Compound, Symmetry, Method, Remark, Highest-frequency Γ mode without LO–TO splitting [1/cm]
VMo4, #166, r²SCAN, without LO-TO splitting, 273
Cr3B4, #71, GGA-PBEsol, without LO-TO splitting, 941